{"compound": "titanium", "space_group": "P63/mmc, hexagonal", "system": "vacancy-mediated sodium diffusion, on Ti's site, paired with a vacancy of Ti", "method": "optB86b-vdW on r2SCAN geometries", "remark": "not checked against measurements; a structure wasn't relaxed in its final electronic state", "migration barrier (in all three dimensions) [eV]": 0.68, "top of the highest hop in which the guest moves (above the lowest guest-vacancy pair) [eV]": 0.14, "solute-vacancy binding energy (positive if they attract) [eV]": 0.36}
{"compound": "titanium mononitride", "space_group": "Fm-3m, cubic", "system": "vacancy-mediated yttrium diffusion, on Ti's site, paired with a vacancy of Ti", "method": "r2SCAN", "remark": "not checked against measurements; activation energies built on it missed their lab check", "migration barrier (in all three dimensions) [eV]": 3.61, "top of the highest hop in which the guest moves (above the lowest guest-vacancy pair) [eV]": 3.61}
{"compound": "zirconium diboride", "space_group": "P6/mmm, hexagonal", "system": "vacancy-mediated chromium diffusion, on Zr's site, paired with a vacancy of Zr", "method": "RPBE on r2SCAN geometries", "remark": "not checked against measurements; activation energies built on it missed their lab check", "migration barrier (within the (001) plane) [eV]": 5.10, "upper bound on the migration barrier (in all three dimensions) [eV]": 7.72, "top of the highest hop in which the guest moves (above the lowest guest-vacancy pair) [eV]": 3.38}
{"compound": "NbC", "space_group": "Fm-3m", "system": "Pd migration by the interstitial mechanism", "method": "r2SCAN", "remark": "not checked against measurements", "migration barrier (in all three dimensions) [eV]": 2.48, "solution energy at the highest saddle (against bulk Pd) [eV]": 9.55, "energy of the true interstitial above the lowest form, where it takes a host atom's site [eV]": 0.53, "migration barrier as a true interstitial, never resting on a host atom's site [eV]": 1.95}
{"compound": "titanium disilicide", "space_group": "Cmcm, orthorhombic", "system": "vacancy-mediated niobium diffusion, on Ti's site, paired with a vacancy of Ti, axes a < c < b", "method": "optB86b-vdW on r2SCAN geometries", "remark": "not checked against measurements; an upper bound; activation energies built on it missed their lab check", "migration barrier (along [100]) [eV]": 5.32, "upper bound on the migration barrier (within the (010) plane) [eV]": 5.56, "upper bound on the migration barrier (in all three dimensions) [eV]": 7.10, "top of the highest hop in which the guest moves (above the lowest guest-vacancy pair) [eV]": 4.34}
{"compound": "tungsten semicarbide", "space_group": "P-31m, trigonal", "system": "vacancy-mediated potassium diffusion, on W's site, paired with a vacancy of W", "method": "r2SCAN", "remark": "not checked against measurements; activation energies built on it missed their lab check", "migration barrier (in all three dimensions) [eV]": 4.69, "top of the highest hop in which the guest moves (above the lowest guest-vacancy pair) [eV]": 4.69}
{"compound": "zirconium", "space_group": "P63/mmc, hexagonal", "system": "vacancy-mediated lithium diffusion, on Zr's site, paired with a vacancy of Zr", "method": "RPBE on r2SCAN geometries", "remark": "not checked against measurements", "migration barrier (within the (001) plane) [eV]": 0.56, "upper bound on the migration barrier (in all three dimensions) [eV]": 0.75, "top of the highest hop in which the guest moves (above the lowest guest-vacancy pair) [eV]": 0.55, "solute-vacancy binding energy (positive if they attract) [eV]": 0.06}
{"compound": "Au", "space_group": "Fm-3m", "system": "Mo migration by the vacancy mechanism, on Au's site, paired with a vacancy of Au", "method": "RPBE on r2SCAN geometries", "remark": "not checked against measurements", "migration barrier (in all three dimensions) [eV]": 1.22, "top of the highest hop in which the guest moves (above the lowest guest-vacancy pair) [eV]": 1.22, "solute-vacancy binding energy (positive if they attract) [eV]": 0.05}
{"compound": "the Si vacancy on Mo/Si-terminated C11b MoSi2(103)", "system": "ideal cut", "method": "r2SCAN", "remark": "this method missed its lab check on pure metals' adatoms; may include the magnetism of the slab's underside; uses lower magnetic states in which it wasn't relaxed; this ideal face wouldn't be stable in equilibrium", "migration barrier (along [010]) [eV]": 0.98, "migration barrier (across [010]) [eV]": 1.86}
{"compound": "hafnium monocarbide", "space_group": "Fm-3m, cubic", "system": "vacancy-mediated silver diffusion, on C's site, paired with a vacancy of C", "method": "PBEsol on r2SCAN geometries", "remark": "not checked against measurements; activation energies built on it missed their lab check", "migration barrier (in all three dimensions) [eV]": 3.68, "top of the highest hop in which the guest moves (above the lowest guest-vacancy pair) [eV]": 2.25}
{"compound": "vanadium mononitride", "space_group": "P-6m2, hexagonal", "system": "beryllium diffusing interstitially", "method": "r2SCAN", "remark": "not checked against measurements", "migration barrier (in all three dimensions) [eV]": 5.07, "solution energy at the highest saddle (against bulk Be) [eV]": 7.04}
{"compound": "tantalum diboride", "space_group": "P6/mmm, hexagonal", "system": "ruthenium diffusing interstitially", "method": "PBEsol on r2SCAN geometries", "remark": "not checked against measurements", "migration barrier (within the (001) plane) [eV]": 3.83, "upper bound on the migration barrier (in all three dimensions) [eV]": 4.04, "solution energy at the highest saddle (against bulk Ru) [eV]": 10.35, "energy of the true interstitial above the lowest form, where it takes a host atom's site [eV]": 3.64, "migration barrier as a true interstitial, never resting on a host atom's site [eV]": 0.19}
{"compound": "hafnium", "space_group": "P63/mmc, hexagonal", "system": "vacancy-mediated yttrium diffusion, on Hf's site, paired with a vacancy of Hf", "method": "optB86b-vdW on r2SCAN geometries", "remark": "not checked against measurements", "migration barrier (in all three dimensions) [eV]": 0.98, "top of the highest hop in which the guest moves (above the lowest guest-vacancy pair) [eV]": 0.43, "solute-vacancy binding energy (positive if they attract) [eV]": 0.17}
{"compound": "zirconium disilicide", "space_group": "Cmcm, orthorhombic", "system": "palladium diffusing interstitially, axes c < a < b", "method": "RPBE on r2SCAN geometries", "remark": "not checked against measurements", "migration barrier (within the (010) plane) [eV]": 2.29, "upper bound on the migration barrier (in all three dimensions) [eV]": 4.74, "solution energy at the highest saddle (against bulk Pd) [eV]": 2.22}
{"compound": "Al3 Ru2", "space_group": "I4/mmm, tetragonal", "system": "vacancy-mediated silver diffusion, on Al's site, paired with a vacancy of Al", "method": "optB86b-vdW on r2SCAN geometries", "remark": "not checked against measurements; an upper bound; activation energies built on it missed their lab check", "migration barrier (within the (001) plane) [eV]": 0.98, "upper bound on the migration barrier (in all three dimensions) [eV]": 2.46, "top of the highest hop in which the guest moves (above the lowest guest-vacancy pair) [eV]": 0.12}
{"compound": "rutile germania", "system": "vacancy-assisted diffusion of substitutional chlorine on oxygen sites, path: the lowest for long-range travel, charge +3", "method": "HSE06", "remark": "the pair may not be bound; not checked against measurements", "migration barrier [eV]": 1.86}
{"compound": "rhodium silicide", "space_group": "Pnma, orthorhombic", "system": "copper diffusing interstitially, axes b < a < c", "method": "r2SCAN", "remark": "not checked against measurements", "migration barrier (along [010]) [eV]": 1.04, "migration barrier (within the (100) plane) [eV]": 1.55, "migration barrier (in all three dimensions) [eV]": 1.83, "solution energy at the highest saddle (against bulk Cu) [eV]": 2.97}
{"compound": "interstitial N hopping along the (111) twin boundary in MnP-type NiSi", "method": "PBEsol", "remark": "not checked against measurements", "migration barrier (along [1-10]) [eV]": 1.61, "migration barrier (in the plane, perpendicular to [1-10]) [eV]": 1.61, "migration barrier in the easiest direction minus the bulk's [eV]": 0.88, "migration barrier in the easiest direction minus the bulk's, plus the segregation energy [eV]": -0.32}
{"compound": "ZrC", "space_group": "Fm-3m", "system": "Nb migration by the vacancy mechanism, on Zr's site, paired with a vacancy of Zr", "method": "optB86b-vdW on r2SCAN geometries", "remark": "not checked against measurements; a lower path may be missing; may be too low, as another hop didn't converge; activation energies built on it missed their lab check", "migration barrier (in all three dimensions) [eV]": 5.25, "top of the highest hop in which the guest moves (above the lowest guest-vacancy pair) [eV]": 5.25}
{"compound": "divanadium nitride", "space_group": "P-31m, trigonal", "system": "indium diffusing interstitially", "method": "optB86b-vdW on r2SCAN geometries", "remark": "not checked against measurements", "migration barrier (within the (001) plane) [eV]": 2.08, "upper bound on the migration barrier (in all three dimensions) [eV]": 3.09, "solution energy at the highest saddle (against bulk In) [eV]": 9.47}
{"compound": "diffusion of the Al self-interstitial along the coincidence interface of NiAl(110) with N-terminated wurtzite AlN(000-1)", "system": "matched at 8:11 surface cells, rotated by 12.4°, AlN strained by 3.7% and -2.7%", "method": "RPBE", "remark": "the same calculation in r2SCAN missed its lab check; an idealized interface; the defect's lowest form includes an antisite, and might come apart; a path might leave an antisite behind; may depend on the cell's width", "migration barrier (along [001]) [eV]": 2.32, "migration barrier in the easiest direction minus the bulk's [eV]": 1.36, "migration barrier in the easiest direction minus the bulk's, plus the segregation energy [eV]": -3.34}
{"compound": "tantalum mononitride", "space_group": "P-6m2, hexagonal", "system": "vacancy-mediated iron diffusion, on Ta's site, paired with a vacancy of Ta", "method": "optB86b-vdW on r2SCAN geometries", "remark": "not checked against measurements; activation energies built on it missed their lab check", "migration barrier (within the (001) plane) [eV]": 3.08, "upper bound on the migration barrier (in all three dimensions) [eV]": 4.21, "top of the highest hop in which the guest moves (above the lowest guest-vacancy pair) [eV]": 1.86}
{"compound": "Al1 C1 Ta2", "space_group": "P63/mmc, hexagonal", "system": "vacancy-mediated zinc diffusion, on Al's site, paired with a vacancy of Al", "method": "optB86b-vdW on r2SCAN geometries", "remark": "not checked against measurements; activation energies built on it missed their lab check", "migration barrier (within the (001) plane) [eV]": 0.65, "top of the highest hop in which the guest moves (above the lowest guest-vacancy pair) [eV]": 0.56}
{"compound": "aluminum arsenide", "system": "silicon diffusing interstitially, path: the lowest for long-range travel, charge +2", "method": "HSE06", "remark": "not checked against measurements", "migration barrier [eV]": 1.39, "migration volume (positive if pressure raises the barrier) [Å³]": 7.6, "slope of the migration barrier with tensile biaxial strain in the (001) plane [meV/%]": -37, "slope of the migration barrier with tensile strain under uniaxial stress along [110] (minimum over orientations) [meV/%]": -29, "slope of the migration barrier with tensile strain under uniaxial stress along [110] (maximum over orientations) [meV/%]": -8}